At the DFT (LDA) level, a sheet of GeSb2S2Te2 (-0.8% biaxial strain in its plane) (remark: doubtful) shows an effective mass of electrons of 0.28 m0. At the DFT-PBEsol level, Ge3Si3N8 (P-6, #174) (+1.5% biaxial strain in the (0001) plane) shows an effective mass of electrons of 0.36 m0. At the DFT-PBEsol level, Li2NbBiO6 (R-3, #148) (+3% uniaxial strain along [0001]) shows an effective mass of electrons of 0.74 m0. At the DFT (r2SCAN) level, lutetium orthoniobate (P-4m2, #115) (remark: doubtful) shows an effective mass of electrons of 0.67 m0. According to SCAN, Zn2SeTe (P3m1) has an effective mass of electrons of 0.12 m0. According to DFT-PBEsol, Pb2SnGeS6 (Amm2, #38) has an effective mass of electrons of 0.21 m0. According to DFT-PBEsol, Ba2ZrPbO6 (P4/mmm, #123) (-0.5% biaxial strain in the (110) plane) has an effective mass of electrons of 0.29 m0. At the DFT-PBEsol level, HfZrO4 (Pc) (+1% biaxial strain in the (001) plane, other dimensions held) shows an effective mass of electrons of 2.04 m0. At the DFT (LDA) level, Sn3GeO4 (Cm, #8) (remark: doubtful: the cell's symmetry or starting geometry may have kept it from a lower structure) shows an effective mass of electrons of 0.31 m0. At the revPBE+D3(BJ) level, SrGa2As2 (P21/c) (-2% biaxial strain in the (001) plane) shows an effective mass of electrons of 0.30 m0. According to DFT-PBE, LiC (Immm, #71) (+2% biaxial strain in the (001) plane) has an effective mass of electrons of 0.62 m0. At the DFT-PBEsol level, ScPb2TaO6 (Pmm2, #25) (+2% biaxial strain in the (001) plane) shows an effective mass of electrons of 0.31 m0. At the DFT-PBEsol level, InAl2Sb3 (P3m1) shows an effective mass of electrons of 0.05 m0. According to DFT-PBEsol, LiAgH2O2 (Pma2) (at 6 GPa) (remark: doubtful) has an effective mass of electrons of 0.65 m0. According to LAK, Ba2ZrTiO6 (Pmm2, #25) has an effective mass of electrons of 2.04 m0. According to r²SCAN+D3(BJ), bismuth(III) bromide (P6322, #182) (-4.5% biaxial strain in the (0001) plane, other dimensions held) has an effective mass of electrons of 0.54 m0. According to SCAN, tantalum(V) oxide (Cmmm, #65) (remark: doubtful) has an effective mass of electrons of 0.43 m0. According to PBEsol+D3(BJ), SnGeSi2O8 (P3, #143) (at 2 GPa) has an effective mass of electrons of 0.69 m0. At the DFT (r2SCAN) level, YScGa2O6 (P-3m1, #164) shows an effective mass of electrons of 0.37 m0. At the DFT (r2SCAN) level, a sheet of Zr3TiS8 (on the lattice of HfZr3S8) shows an effective mass of electrons of 0.64 m0. According to DFT (r2SCAN), YScTaNbO8 (P2) (-2.4% uniaxial strain along [001]) has an effective mass of electrons of 2.22 m0. According to DFT (r2SCAN), SnSiO4 (Pmma, #51) (at 4.5 GPa) has an effective mass of electrons of 0.58 m0. According to GFN1-xTB (tight binding), W2Mo2SSe7 (Cm, #8) (-1.5% biaxial strain in the (100) plane) (remark: doubtful) has an effective mass of electrons of 0.69 m0. According to DFT (LDA), half-Heusler HfPtGe (F-43m, #216) has an effective mass of electrons of 1.02 m0.